First-principles data

CoNi4Al5 (P3m1, no. 156) by LDA -> formation enthalpy -0.21 eV atom⁻¹
In4BiS3 (I4/mmm, no. 139) by PBEsol -> volume 24.0 Å³/atom
TaNb2Co8Al (R3m, no. 160), no spin by r²SCAN (remark: doubtful: it includes the strain energy of another functional's geometry) -> ΔE vs. the FM-initialized calculation 78.64 meV per Co atom
Hg3S2Se (P-4m2, no. 115), P-4m2 order with 44% unlike pairs by PET-OMat-S (machine-learned potential) -> volume 28.2 Å³/atom
Co4Ni (Immm), +0.8% biaxial strain in the (100) plane by r²SCAN -> volume 10.8 Å³/atom
BaSrMgH6 (P3m1) by HSE06 -> stiffness matrix element C33 79.42 GPa, stiffness matrix element C44 34.53 GPa, Hill-averaged Poisson ratio 0.180, longitudinal acoustic velocity (polycrystalline average) 4.953 km s⁻¹, transverse sound velocity v_t of the polycrystalline aggregate 3.094 km s⁻¹, Θ_D (elastic) 430.8 K
YZnIn (P-6m2, no. 187) by PET-MAD-S 1.6 (machine-learned potential) -> formation enthalpy -0.58 eV atom⁻¹
In2Pb (Fm-3m) by PET-MAD-S 1.6 (machine-learned potential) -> formation enthalpy 0.10 eV atom⁻¹
Cs2CeCl6 (P-3m1, no. 164) by PBEsol -> formation enthalpy -2.09 eV atom⁻¹ [experiment: Cs2CeCl6 (phase not stated): formation enthalpy -1974.1 kJ/mol (298 K)]
Ru7Ni3 (P-6m2, no. 187) by PET-OMat-S (machine-learned potential) -> Voigt–Reuss–Hill shear modulus 126.5 GPa, Young's modulus (Voigt–Reuss–Hill average) 326.0 GPa, stiffness matrix element C11 440.4 GPa, stiffness matrix element C12 164.5 GPa, stiffness matrix element C13 160.5 GPa, stiffness matrix element C33 466.9 GPa
Ba2ScBiSn2O9 (Cmmm) by PBEsol -> volume 13.7 Å³/atom
Co6Sn5Al (Cmmm, no. 65), +3.6% biaxial strain in the (010) plane by r²SCAN -> volume 15.1 Å³/atom
Cu6Pb (R-3m, no. 166) by r2SCAN-L -> density of states N(E) averaged over approximately E_F ± 0.2 eV 0.316 states/eV per atom
Hf2Ta7C6 (P1) by r²SCAN -> formation enthalpy -0.82 eV atom⁻¹
SnSi7C2Ge6 (R3m, no. 160), +1.6% biaxial strain in the (0001) plane by BEEF-vdW -> volume 20.4 Å³/atom
FeCo2Ni2Pt (Amm2, no. 38), Amm2 order with 57% unlike pairs by OFR2 -> density of states N(E) averaged over approximately E_F ± 0.4 eV 0.931 states/eV per atom, spin polarization near the Fermi level -57.05 %, maximum spin magnetic moment on a single atom 2.870 μB
NaHgS (C2/m, no. 12), on the lattice of NaHgSe by PBEsol -> Θ_D (elastic) 116.9 K
MgHgCdS3 (P3m1, no. 156), on the lattice of MgHgZnS3 by GW (G0W0@PBE) -> calculated bandgap energy 1.57 eV
Pt5InGe (P4/mmm), -0.75% biaxial strain in the (001) plane by r²SCAN -> density of states N(E) averaged over approximately E_F ± 0.2 eV 0.409 states/eV per atom, strain energy 1.605 meV atom⁻¹, ⟨σ_∥⟩ (tension positive) -2.215 GPa
PtFe6Ni7 (P4/mmm, no. 123), at 3 GPa by r²SCAN -> net magnetic moment μ 1.58 μB per atom
C24H16N2 (P21/c, no. 14) by SevenNet-l3i5+D3(BJ) (machine-learned potential) -> formation enthalpy -0.02 eV atom⁻¹
Ti2NbWCo4Al4 (Cm, no. 8) by r²SCAN -> mass density 7.337 g/cm³, ⟨d_NN⟩ 2.478 Å, length of lattice vector a 5.810 Å, b 8.515 Å, cell parameter along the c axis 6.712 Å, angle β between the conventional lattice vectors a and c 102.5 deg
YbPd2 (Fd-3m, no. 227) by HSE06 -> density of states N(E) averaged over approximately E_F ± 0.2 eV 0.316 states/eV per atom
V5ReRu4 (P4/mmm) by PBEsol -> stiffness matrix element C33 405.9 GPa, stiffness matrix element C44 112.6 GPa, Hill-averaged Poisson ratio 0.332, longitudinal acoustic velocity (polycrystalline average) 6.299 km s⁻¹, transverse sound velocity v_t of the polycrystalline aggregate 3.156 km s⁻¹, Θ_D (elastic) 445.8 K